First-principles data

r2SCAN meta-GGA predicts that an O atom (bonded to 1 In and 2 Ga; 2.60 Å from the defect) at interstitial H (charge -1; as a hydroxyl; nearest metals Ga at 2.4 Å, In at 2.6 Å, Ga at 2.7 Å, Ga at 2.9 Å and Zn at 3.1 Å) in amorphous InGaZnO4 (cooled at 3 K/ps) (remark: not checked against measurements; a learned potential made the glass; metals trap two of the electrons, and in HSE06 such forms are almost never as stable as charge +1; without the cell's charged background, about 0.2 eV higher per unit of positive charge; with the core hole its sign may differ) has an initial-state O 1s binding energy relative to the average for oxygen in the defect-free film of 0.08 eV and an initial-state O 1s core-level binding energy shift relative to the same atom in the defect-free structure of -0.17 eV.